When Na substituting for Zr in MgZr2 (C2/m) (1 in 24) is calculated with r2SCAN+SOC (remark: doubtful: it includes the strain energy of another functional's geometry), the substitution energy E_sub is 1.47 eV.

When a Cd(In) center in orthorhombic Au2 Bi1 In1 (Pmmn) (1 of 8 replaced) is calculated with vdW-DF-C09 (remark: doubtful: it includes the strain energy of another functional's geometry), the substitution energy E_sub is 0.33 eV.

When an In(Ga) center (site 2 of 3) in orthorhombic Al1 Au3 Ca2 Ga4 (C222) (1 of 12 replaced) is calculated with r2SCAN+SOC (remark: doubtful: it includes the strain energy of another functional's geometry), the substitution energy E_sub is 0.16 eV.

We ran PBEsol on a W(Nb) center in hexagonal Au2 Nb1 (P6/mmm) (1 of 9 replaced) (remark: doubtful) and found that its substitution energy E_sub is 1.95 eV.

When a Pb(Tl) center in rhombohedral Ag1 F6 Na2 Tl1 (R3) (1 of 4 replaced) is calculated with LDA, the substitution energy E_sub is -1.08 eV.

We ran r2SCAN on a Mn(V) center in trirutile Ta2VO6 (1 of 4 replaced) (remark: not the ground state) and found that its substitution energy E_sub is 0.74 eV.

When a Sb(As) center (8-fold site) in monoclinic ordered TaAs1.5P0.5 (C2/m) (1 of 18 replaced) is calculated with HSE06, the substitution energy E_sub is 0.96 eV.

When a P(As) center (3-fold site) in hexagonal As1 Mo1 Ni1 (P-62m) (1 of 9 replaced) is calculated with SG4 (remark: doubtful: it includes the strain energy of another functional's geometry), the substitution energy E_sub is -1.12 eV.